DFT results

With r2SCAN with semicore states, we obtain for a Zn atom (bonded to 5 O at 1.97 to 2.47 Å) in amorphous Ga-Zn oxide (Ga:Zn = 1:2) (defect-free, quenched sample 4) (remark: such values missed their lab check; a learned potential made the glass) a quadrupole coupling C_Q of ⁶⁷Zn of 18.6 MHz.
Calculations on a Zn atom (bonded to 4 O; 3.77 Å from the defect) at an O vacancy holding two H (charge 0; as two H on metals; the missing O was bonded to 2 In and 2 Zn; nearest metals Zn at 2.1 Å, Zn at 2.1 Å, In at 2.2 Å, In at 2.8 Å and Zn at 3.2 Å) in amorphous InZnO_x (In/Zn = 1/5) with LAK on r2SCAN geometries (remark: such values missed their lab check; a learned potential made the glass) yield a quadrupole coupling C_Q of ⁶⁷Zn of -11.6 MHz.